Simulation summary

Calculations on an O atom (bonded to 2 In and 1 Zn; to 3 In and 1 Zn without the defect; 3.26 Å from the defect) at an O vacancy (charge 0; the missing O was bonded to 2 In and 2 Zn; nearest metals In at 1.7 Å, Zn at 2.1 Å, Zn at 2.4 Å, In at 2.6 Å and Zn at 3.2 Å) in amorphous indium zinc oxide with an atomic In:Zn ratio of 1:2 with r2SCAN (remark: not checked against measurements; a learned potential made the glass; it may ionize in a larger cell; with the core hole its sign may differ) yield an O 1s XPS binding energy shift (initial-state approximation) referenced to the mean of all O sites in the defect-free film of -0.09 eV and a defect-induced initial-state shift in the O 1s binding energy of the same atom of 0.07 eV.
Calculations on an O atom (bonded to 1 Ga and 2 Zn; 2.73 Å from the defect) at an O vacancy holding one H (charge -1; as H on metal; the missing O was bonded to 2 Ga and 1 Zn; nearest metals Ga at 1.8 Å, Ga at 1.9 Å, Ga at 3.1 Å, Ga at 3.1 Å and Zn at 3.3 Å) in amorphous gallium zinc oxide with an atomic Ga:Zn ratio of 2:1 with r2SCAN (remark: not checked against measurements; a learned potential made the glass; metals trap two of the electrons; without the cell's charged background, about 0.2 eV higher per unit of positive charge; with the core hole its sign may differ) yield an O 1s XPS binding energy shift (initial-state approximation) referenced to the mean of all O sites in the defect-free film of -0.76 eV and a defect-induced initial-state shift in the O 1s binding energy of the same atom of 0.03 eV.
With r2SCAN, we obtain for an O atom (bonded to 2 Ga; 3.53 Å from the defect) at interstitial H (charge -1; as a hydroxyl; nearest metals Ga at 2.4 Å, In at 2.7 Å, Ga at 3.0 Å, Ga at 3.3 Å and Ga at 3.4 Å) in amorphous multicomponent oxide with In, Ga and Zn cations in a mole ratio of 1:4:1 (remark: not checked against measurements; a learned potential made the glass; metals trap two of the electrons, and in HSE06 such forms are almost never as stable as charge +1; includes a lasting rearrangement of the glass; without the cell's charged background, about 0.2 eV higher per unit of positive charge; with the core hole its sign may differ) an O 1s XPS binding energy shift (initial-state approximation) referenced to the mean of all O sites in the defect-free film of -0.18 eV and a defect-induced initial-state shift in the O 1s binding energy of the same atom of -0.06 eV.
Calculations on an O atom (bonded to 1 In, 1 Ga and 2 Zn; 3.55 Å from the defect) at interstitial H (charge -1; as a hydroxyl; nearest metals Ga at 2.4 Å, Zn at 2.5 Å, In at 2.6 Å, Zn at 2.8 Å and Zn at 2.8 Å) in amorphous multicomponent oxide with In, Ga and Zn cations in a mole ratio of 1:3:2 with r2SCAN (remark: not checked against measurements; a learned potential made the glass; metals trap two of the electrons, and in HSE06 such forms are almost never as stable as charge +1; without the cell's charged background, about 0.2 eV higher per unit of positive charge; with the core hole its sign may differ) yield an O 1s XPS binding energy shift (initial-state approximation) referenced to the mean of all O sites in the defect-free film of 0.13 eV and a defect-induced initial-state shift in the O 1s binding energy of the same atom of 0.12 eV.
With r2SCAN, we obtain for an O atom (bonded to 2 In and 1 Ga; 3.80 Å from the defect) at interstitial H (charge -1; as a hydroxyl; nearest metals Ga at 2.4 Å, In at 2.4 Å, In at 2.5 Å, In at 2.7 Å and In at 3.5 Å) in amorphous indium gallium oxide with an atomic In:Ga ratio of 3:1 (remark: not checked against measurements; a learned potential made the glass; metals trap two of the electrons, and in HSE06 such forms are almost never as stable as charge +1; includes a lasting rearrangement of the glass; without the cell's charged background, about 0.2 eV higher per unit of positive charge; with the core hole its sign may differ) an O 1s XPS binding energy shift (initial-state approximation) referenced to the mean of all O sites in the defect-free film of -0.43 eV and a defect-induced initial-state shift in the O 1s binding energy of the same atom of -0.07 eV.
With r2SCAN, we obtain for an O atom (bonded to 1 In and 3 Zn; 3.97 Å from the defect) at interstitial H (charge +1; as a hydroxyl; nearest metals Zn at 2.4 Å, Ga at 2.6 Å, Zn at 2.6 Å, Zn at 2.7 Å and In at 2.8 Å) in amorphous multicomponent oxide with In, Ga and Zn cations in a mole ratio of 5:1:6 (remark: not checked against measurements; a learned potential made the glass; without the cell's charged background, about 0.2 eV higher per unit of positive charge; with the core hole its sign may differ) an O 1s XPS binding energy shift (initial-state approximation) referenced to the mean of all O sites in the defect-free film of 0.07 eV and a defect-induced initial-state shift in the O 1s binding energy of the same atom of 0.01 eV.
Calculations on an O atom (bonded to 2 In and 2 Zn; 2.36 Å from the defect) at an O vacancy holding one H (charge -1; as H on metal; the missing O was bonded to 2 In and 2 Zn; nearest metals Zn at 1.7 Å, In at 1.9 Å, Zn at 2.2 Å, In at 2.4 Å and Zn at 3.3 Å) in amorphous multicomponent oxide with In, Ga and Zn cations in a mole ratio of 3:1:1 with r2SCAN (remark: not checked against measurements; a learned potential made the glass; it may ionize in a larger cell; metals trap two of the electrons, and in HSE06 such forms are almost never as stable as charge +1; without the cell's charged background, about 0.2 eV higher per unit of positive charge; with the core hole its sign may differ) yield an O 1s XPS binding energy shift (initial-state approximation) referenced to the mean of all O sites in the defect-free film of 0.08 eV and a defect-induced initial-state shift in the O 1s binding energy of the same atom of -0.17 eV.
With r2SCAN, we obtain for an O atom (bonded to 2 In and 2 Zn; 3.68 Å from the defect) at an O vacancy with one H 3.5 Å away (charge -1; as H on metal; the missing O was bonded to 1 In and 3 Zn; the metals nearest to the vacant site are Zn at 1.5 Å, Zn at 2.0 Å, Zn at 2.1 Å, In at 2.1 Å and In at 3.5 Å) in amorphous In-Zn oxide (In:Zn = 1:3) (remark: not checked against measurements; a learned potential made the glass; it may ionize in a larger cell; metals trap two of the electrons, and in HSE06 such forms are almost never as stable as charge +1; without the cell's charged background, about 0.2 eV higher per unit of positive charge; with the core hole its sign may differ) an O 1s XPS binding energy shift (initial-state approximation) referenced to the mean of all O sites in the defect-free film of -0.18 eV and a defect-induced initial-state shift in the O 1s binding energy of the same atom of -0.26 eV.
Calculations on an O atom (bonded to 3 Ga; to 4 Ga without the defect; 1.68 Å from the defect) at an O vacancy (charge +2; the missing O was bonded to 3 Ga; nearest metals Ga at 1.9 Å, Ga at 2.2 Å, Ga at 2.6 Å, In at 2.8 Å and Ga at 3.1 Å) in amorphous indium gallium oxide with an atomic In:Ga ratio of 1:2 with r2SCAN (remark: not checked against measurements; a learned potential made the glass; includes a lasting rearrangement of the glass; without the cell's charged background, about 0.2 eV higher per unit of positive charge; with the core hole its sign may differ) yield an O 1s XPS binding energy shift (initial-state approximation) referenced to the mean of all O sites in the defect-free film of 0.72 eV and a defect-induced initial-state shift in the O 1s binding energy of the same atom of -0.04 eV.
With r2SCAN, we obtain for an O atom (bonded to 2 Ga and 1 Zn; 3.01 Å from the defect) at interstitial H (charge -1; as a hydroxyl; nearest metals Zn at 2.5 Å, Ga at 2.5 Å, Zn at 2.5 Å, Ga at 2.6 Å and Ga at 3.0 Å) in amorphous Ga-Zn oxide (Ga:Zn = 1:1) (remark: not checked against measurements; a learned potential made the glass; metals trap two of the electrons; includes a lasting rearrangement of the glass; without the cell's charged background, about 0.2 eV higher per unit of positive charge; with the core hole its sign may differ) an O 1s XPS binding energy shift (initial-state approximation) referenced to the mean of all O sites in the defect-free film of -0.09 eV and a defect-induced initial-state shift in the O 1s binding energy of the same atom of -0.16 eV.
Calculations on an O atom (neighbours Zn at 1.93 Å (which has 3 O), In at 2.19 Å (6 O), In at 2.20 Å (6 O), In at 2.32 Å (5 O); 2.56 Å from the defect) at an O vacancy (charge +2; the missing O was bonded to 2 In and 2 Zn; nearest metals Zn at 2.4 Å, In at 2.5 Å, Zn at 2.7 Å, In at 2.8 Å and Zn at 2.9 Å) in amorphous indium zinc oxide with an atomic In:Zn ratio of 1:1 with r2SCAN (remark: not checked against measurements; a learned potential made the glass; without the cell's charged background, about 0.2 eV higher per unit of positive charge; with the core hole its sign may differ) yield an O 1s XPS binding energy shift (initial-state approximation) referenced to the mean of all O sites in the defect-free film of 0.53 eV and a defect-induced initial-state shift in the O 1s binding energy of the same atom of 0.77 eV.
With r2SCAN, we obtain for an O atom (bonded to 2 In and 1 Zn; to 2 In and 2 Zn without the defect; 2.77 Å from the defect) at an O vacancy (charge +2; the missing O was bonded to 3 In and 1 Zn; nearest metals In at 2.3 Å, In at 2.3 Å, In at 2.4 Å, Zn at 2.8 Å and Zn at 3.3 Å) in amorphous multicomponent oxide with In, Ga and Zn cations in a mole ratio of 2:1:3 (remark: not checked against measurements; a learned potential made the glass; without the cell's charged background, about 0.2 eV higher per unit of positive charge; with the core hole its sign may differ) an O 1s XPS binding energy shift (initial-state approximation) referenced to the mean of all O sites in the defect-free film of -0.14 eV and a defect-induced initial-state shift in the O 1s binding energy of the same atom of 0.30 eV.
Calculations on an O atom (bonded to 1 Ga and 3 Zn; 3.49 Å from the defect) at interstitial H (charge -1; as a hydroxyl; nearest metals Zn at 2.5 Å, Ga at 2.5 Å, Zn at 2.5 Å, Ga at 2.7 Å and Zn at 3.0 Å) in amorphous In-Ga-Zn oxide (In:Ga:Zn = 1:3:6) with r2SCAN (remark: not checked against measurements; a learned potential made the glass; metals trap two of the electrons, and in HSE06 such forms are almost never as stable as charge +1; includes a lasting rearrangement of the glass; without the cell's charged background, about 0.2 eV higher per unit of positive charge; with the core hole its sign may differ) yield an O 1s XPS binding energy shift (initial-state approximation) referenced to the mean of all O sites in the defect-free film of 0.15 eV and a defect-induced initial-state shift in the O 1s binding energy of the same atom of -0.24 eV.
Calculations on an O atom (bonded to 3 In and 1 Ga; 2.95 Å from the defect) at an O vacancy with one H 2.5 Å away (charge -1; as H on metal; the missing O was bonded to 3 In and 1 Ga; the metals nearest to the vacant site are Ga at 1.6 Å, In at 2.1 Å, In at 2.2 Å, In at 2.4 Å and In at 3.6 Å) in amorphous In-Ga-Zn oxide (In:Ga:Zn = 10:1:1) with r2SCAN (remark: not checked against measurements; a learned potential made the glass; the structure isn't a minimum in HSE06; metals trap two of the electrons, and in HSE06 such forms are almost never as stable as charge +1; without the cell's charged background, about 0.2 eV higher per unit of positive charge; with the core hole its sign may differ) yield an O 1s XPS binding energy shift (initial-state approximation) referenced to the mean of all O sites in the defect-free film of 0.00 eV and a defect-induced initial-state shift in the O 1s binding energy of the same atom of -0.09 eV.
Calculations on an O atom (bonded to 4 Ga; to 3 Ga without the defect; 3.89 Å from the defect) at interstitial H (charge +1; as a hydroxyl; nearest metals Ga at 2.4 Å, Ga at 2.5 Å, Ga at 2.9 Å, In at 3.0 Å and Ga at 3.1 Å) in amorphous indium gallium oxide with an atomic In:Ga ratio of 1:5 with r2SCAN (remark: not checked against measurements; a learned potential made the glass; includes a lasting rearrangement of the glass; without the cell's charged background, about 0.2 eV higher per unit of positive charge; with the core hole its sign may differ) yield an O 1s XPS binding energy shift (initial-state approximation) referenced to the mean of all O sites in the defect-free film of 0.64 eV and a defect-induced initial-state shift in the O 1s binding energy of the same atom of 0.20 eV.
With r2SCAN, we obtain for an O atom (bonded to 3 Ga; 3.21 Å from the defect) at an O vacancy holding two H (charge 0; as two H on metals; the missing O was bonded to 2 In and 1 Ga; nearest metals Ga at 1.7 Å, In at 2.2 Å, In at 2.2 Å, In at 3.6 Å and Ga at 3.7 Å) in amorphous indium gallium oxide with an atomic In:Ga ratio of 1:1 (remark: not checked against measurements; a learned potential made the glass; with the core hole its sign may differ) an O 1s XPS binding energy shift (initial-state approximation) referenced to the mean of all O sites in the defect-free film of 0.91 eV and a defect-induced initial-state shift in the O 1s binding energy of the same atom of 0.00 eV.
With r2SCAN, we obtain for an O atom (bonded to 4 In; 3.42 Å from the defect) at interstitial H (charge -1; as a hydroxyl; nearest metals In at 2.5 Å, In at 2.7 Å, In at 2.7 Å, In at 2.7 Å and In at 2.8 Å) in amorphous indium gallium oxide with an atomic In:Ga ratio of 2:1 (remark: not checked against measurements; a learned potential made the glass; metals trap two of the electrons, and in HSE06 such forms are almost never as stable as charge +1; includes a lasting rearrangement of the glass; without the cell's charged background, about 0.2 eV higher per unit of positive charge; with the core hole its sign may differ) an O 1s XPS binding energy shift (initial-state approximation) referenced to the mean of all O sites in the defect-free film of 0.19 eV and a defect-induced initial-state shift in the O 1s binding energy of the same atom of -0.07 eV.
With r2SCAN, we obtain for an O atom (bonded to 4 In; 2.80 Å from the defect) at interstitial H (charge -1; as H on metal; nearest metals In at 2.0 Å, In at 2.1 Å, In at 2.4 Å, In at 2.8 Å and In at 3.3 Å) in a-In2O3 (remark: not checked against measurements; a learned potential made the glass; usually not the lowest form at this charge; without the cell's charged background, about 0.2 eV higher per unit of positive charge; with the core hole its sign may differ) an O 1s XPS binding energy shift (initial-state approximation) referenced to the mean of all O sites in the defect-free film of -0.37 eV and a defect-induced initial-state shift in the O 1s binding energy of the same atom of -0.12 eV.
Calculations on an O atom (bonded to 2 In and 2 Ga; 2.60 Å from the defect) at an O vacancy holding two H (charge 0; as two H on metals; the missing O was bonded to 1 In and 2 Ga; nearest metals Ga at 1.8 Å, In at 2.2 Å, Ga at 2.4 Å, Ga at 3.4 Å and Ga at 3.8 Å) in amorphous multicomponent oxide with In, Ga and Zn cations in a mole ratio of 2:3:1 with r2SCAN (remark: not checked against measurements; a learned potential made the glass; with the core hole its sign may differ) yield an O 1s XPS binding energy shift (initial-state approximation) referenced to the mean of all O sites in the defect-free film of 0.10 eV and a defect-induced initial-state shift in the O 1s binding energy of the same atom of -0.35 eV.
With r2SCAN, we obtain for an O atom (bonded to 2 In and 1 Ga; 2.96 Å from the defect) at interstitial H (charge -1; as a hydroxyl; nearest metals Zn at 2.4 Å, In at 2.5 Å, Zn at 2.7 Å, In at 2.8 Å and In at 3.0 Å) in amorphous multicomponent oxide with In, Ga and Zn cations in a mole ratio of 4:1:1 (remark: not checked against measurements; a learned potential made the glass; it may ionize in a larger cell; metals trap two of the electrons, and in HSE06 such forms are almost never as stable as charge +1; without the cell's charged background, about 0.2 eV higher per unit of positive charge; with the core hole its sign may differ) an O 1s XPS binding energy shift (initial-state approximation) referenced to the mean of all O sites in the defect-free film of -0.27 eV and a defect-induced initial-state shift in the O 1s binding energy of the same atom of 0.06 eV.
With r2SCAN, we obtain for an O atom (bonded to 1 In and 2 Zn; 2.72 Å from the defect) at interstitial H (charge -1; as a hydroxyl; nearest metals Zn at 2.6 Å, Zn at 2.7 Å, In at 2.7 Å, Ga at 3.0 Å and Zn at 3.2 Å) in amorphous In-Ga-Zn oxide (In:Ga:Zn = 2:1:2) (remark: not checked against measurements; a learned potential made the glass; it may ionize in a larger cell; metals trap two of the electrons, and in HSE06 such forms are almost never as stable as charge +1; includes a lasting rearrangement of the glass; without the cell's charged background, about 0.2 eV higher per unit of positive charge; with the core hole its sign may differ) an O 1s XPS binding energy shift (initial-state approximation) referenced to the mean of all O sites in the defect-free film of -0.20 eV and a defect-induced initial-state shift in the O 1s binding energy of the same atom of -0.43 eV.
With r2SCAN, we obtain for an O atom (bonded to 1 In and 3 Zn; 3.07 Å from the defect) at an O vacancy holding one H (charge +1; as H on metal; the missing O was bonded to 4 Zn; nearest metals Zn at 1.9 Å, Zn at 2.0 Å, Zn at 2.2 Å, Zn at 2.3 Å and Zn at 2.7 Å) in amorphous indium zinc oxide with an atomic In:Zn ratio of 1:5 (remark: not checked against measurements; a learned potential made the glass; without the cell's charged background, about 0.2 eV higher per unit of positive charge; with the core hole its sign may differ) an O 1s XPS binding energy shift (initial-state approximation) referenced to the mean of all O sites in the defect-free film of 0.04 eV and a defect-induced initial-state shift in the O 1s binding energy of the same atom of 0.35 eV.
With r2SCAN, we obtain for an O atom (bonded to 2 Ga and 1 Zn; 2.54 Å from the defect) at an O vacancy holding one H (charge -1; as H on metal; the missing O was bonded to 1 Ga and 3 Zn; nearest metals Ga at 1.6 Å, Zn at 1.8 Å, Zn at 2.1 Å, Zn at 2.7 Å and Ga at 3.2 Å) in amorphous Ga-Zn oxide (Ga:Zn = 1:5) (remark: not checked against measurements; a learned potential made the glass; metals trap two of the electrons, and in HSE06 such forms are almost never as stable as charge +1; without the cell's charged background, about 0.2 eV higher per unit of positive charge; with the core hole its sign may differ) an O 1s XPS binding energy shift (initial-state approximation) referenced to the mean of all O sites in the defect-free film of -0.19 eV and a defect-induced initial-state shift in the O 1s binding energy of the same atom of -0.07 eV.
Calculations on an O atom (bonded to 3 In and 1 Zn; to 4 In and 1 Zn without the defect; 3.09 Å from the defect) at interstitial H (charge -1; as H on metal; nearest metals In at 2.0 Å, In at 2.1 Å, In at 2.8 Å, In at 3.0 Å and Zn at 3.0 Å) in amorphous indium zinc oxide with an atomic In:Zn ratio of 2:1 with r2SCAN (remark: not checked against measurements; a learned potential made the glass; usually not the lowest form at this charge; includes a lasting rearrangement of the glass; without the cell's charged background, about 0.2 eV higher per unit of positive charge; with the core hole its sign may differ) yield an O 1s XPS binding energy shift (initial-state approximation) referenced to the mean of all O sites in the defect-free film of 0.17 eV and a defect-induced initial-state shift in the O 1s binding energy of the same atom of 0.08 eV.